Simulation summary

| formula | space group | method | result |
|---|---|---|---|
| monoclinic CsHSO4 | - | r²SCAN | nearest neighbours (H–O) 1.01 Å; nearest neighbours (S–O) 1.45 Å; nearest neighbours (Cs–O) 3.11 Å |
| CuPSe3 | C2/m | r²SCAN+rVV10 | nearest neighbours (P–Se) 2.17 Å; nearest neighbours (Cu–Se) 2.47 Å |
| Ag3Sc3TiS8 | R-3m | r²SCAN | nearest neighbours (Ti–S) 2.47 Å; nearest neighbours (Sc–S) 2.58 Å; nearest neighbours (Ag–S) 2.77 Å |
| Sc2Ru5SiB2 | P4/mbm | r²SCAN | nearest neighbours (Ru–B) 2.20 Å; nearest neighbours (Ru–Si) 2.53 Å; nearest neighbours (Sc–B) 2.62 Å |
| La2Ru2In3 | P-1 | r²SCAN | nearest neighbours (La–Ru) 2.51 Å; nearest neighbours (Ru–In) 2.74 Å |
| CaZnH4 | Cmcm | r²SCAN | nearest neighbours (Zn–H) 1.62 Å; nearest neighbours (Ca–H) 2.25 Å |
| Rb6AmO6 | R-3 | r²SCAN | nearest neighbours (Am–O) 2.11 Å; nearest neighbours (Rb–O) 2.73 Å |
| Y4AuAsTe2 | P2/m | r²SCAN+rVV10 | nearest neighbours (Y–As) 2.88 Å; nearest neighbours (Y–Au) 2.89 Å; nearest neighbours (Y–Te) 3.10 Å |
| NbFe4In | F-43m | r²SCAN | nearest neighbours (Fe–Fe) 2.45 Å; nearest neighbours (Fe–In) 2.88 Å; nearest neighbours (Nb–Fe) 2.88 Å |
| La8RhPd2 | C2/m | r²SCAN | nearest neighbours (La–Rh) 2.78 Å; nearest neighbours (La–Pd) 3.03 Å |
| Rb2NaNpO4 | P2/m | r²SCAN | nearest neighbours (Np–O) 1.98 Å; nearest neighbours (Na–O) 2.43 Å; nearest neighbours (Rb–O) 2.77 Å |
| Sr2Pt4Ga3Si | P-4m2 | r²SCAN | nearest neighbours (Pt–Ga) 2.50 Å; nearest neighbours (Pt–Si) 2.50 Å; nearest neighbours (Sr–Pt) 3.34 Å |